Compound & Space group & Functional & Result & lab value \\
\hline
SrMg$_{2}$Zn$_{9}$ & R-3m, No. 166 & DFT-r2SCAN & interband ε$_{2}$ at 3 eV 12; interband ε$_{2}$ at 5 eV 2.6 & - \\
TiNi$_{4}$Rh & P6/mmm, No. 191 & DFT-r2SCAN & mean Bader basin volume V$_{Bader}$ of Ti 9.0 Å3; mean Bader basin volume V$_{Bader}$ of Ni 11.6 Å3; mean Bader basin volume V$_{Bader}$ of Rh 15.3 Å3 & - \\
Nb$_{6}$MnAl$_{2}$ & P-62m, No. 189 & DFT-r2SCAN & interband ε$_{2}$ at 3 eV 19; interband ε$_{2}$ at 5 eV 12 & - \\
Mg$_{4}$Co & Ibam, No. 72 & DFT-r2SCAN & mean Bader basin volume V$_{Bader}$ of Mg 14.1 Å3; mean Bader basin volume V$_{Bader}$ of Co 40.8 Å3 & - \\
bobierrite (Mg$_{3}$(PO$_{4}$)$_{2}$·8H$_{2}$O) & - & r²SCAN+rVV10 shifted to the HSE06 gap & refractive index at 42° from [001] at a wavelength of 589 nm 1.51; refractive index n$_{b}$ at 589 nm 1.54; refractive index at 589 nm in a direction 30° from the a axis 1.55 & refractive index 1.52 (bobierrite, at 589 nm) \\
MnTaSe$_{4}$ & P2/m, No. 10 & r²SCAN+rVV10 & formation energy -0.79 eV/atom & - \\
FePt$_{3}$ & P6$_{3}$/mmc, No. 194 & DFT-r2SCAN & magnetic moment on the iron atom 3.56 Bohr magnetons; magnetic moment on the platinum atom 0.52 Bohr magnetons & FePt3 (phase not stated): ordered moment 3.3 μB (for Fe) \\
Ba3CaPb2 & Ibam & DFT-r2SCAN & electric field gradient V$_{zz}$ at Ca -0.45 ×10²¹ V/m²; asymmetry parameter η of the Ca EFG tensor 0.47; abs(C$_{Q}$) for Ca 0.445 MHz; highest NQR transition frequency for Ca 0.093 MHz; electric field gradient V$_{zz}$ at Pb 10.2 ×10²¹ V/m²; asymmetry parameter η of the Pb EFG tensor 0.17 & - \\
Ba8PdAu2P & P2/m & DFT-r2SCAN & V/N 47.6 Å^3/atom & - \\
CaY$_{3}$Te$_{4}$ & Cmmm, No. 65 & r²SCAN+rVV10 & unscreened Drude plasma frequency ħω_p 4.53 eV; minimum unscreened plasma energy over polarizations 4.23 eV; first (lowest) plasmon energy 15.63 eV; plasmonic quality factor −ε$_{1}$/ε$_{2}$ at 633 nm 0.04; solar absorptance α$_{s}$ (opaque) 50 %; visible transmittance T$_{vis}$ at a film thickness of 10 nm 82 % & - \\
Eu$_{6}$Mg$_{7}$H$_{26}$ & C2/m, No. 12 & DFT-r2SCAN & average Bader charge of Eu 1.46 e; average Bader charge of Mg 1.66 e; average Bader charge of H -0.78 e & - \\
C$_{12}$H$_{24}$Cl$_{2}$CuMn$_{2}$N$_{4}$O$_{8}$ & P-1, No. 2 & r²SCAN+rVV10 & 45 component of the elastic stiffness tensor in Voigt notation 0.6 GPa; 46 component of the elastic stiffness tensor in Voigt notation -3.6 GPa; 56 component of the elastic stiffness tensor in Voigt notation -1.9 GPa & - \\
Li2AmBr6 & P-31m & r²SCAN+rVV10 & computed lowest direct bandgap 0.35 eV; computed energy gap including spin-orbit interaction 0.35 eV & - \\
CaSc3(BO3)4 & R32 & DFT-r2SCAN & volume magnetization μ$_{0M}$ 0.053 T; spin polarization at the Fermi level -98 % & - \\
strontium lutetium oxide (SrLu$_{2}$O$_{4}$) & Cmcm, No. 63 & r²SCAN+SOC & spin-orbit-induced spin splitting in the valence band 0.00 meV; valence-band spin-splitting coefficient α 0.00 eV Å; SOC-induced conduction-band spin splitting 0.00 meV; CB spin-splitting coefficient α 0.00 eV Å & - \\
Nb$_{7}$B$_{4}$C$_{4}$ & Immm, No. 71 & DFT-r2SCAN & Drude plasma energy ħΩ_p 3.74 eV; √⟨v_F²⟩ 5.48 ×10⁵ m/s; product of resistivity and mean free path 20.5 ×10⁻¹⁶ Ω m²; minimum plasma frequency 1.89 eV; maximum Drude plasma frequency 4.51 eV; resistivity scaling figure of merit ρλ for the best axis 14.2 ×10⁻¹⁶ Ω m² & - \\